GGA-PBEsol run on Cr2TaNbF12 (I4/mmm) finished: net magnetic moment μ = 0.27 μB per atom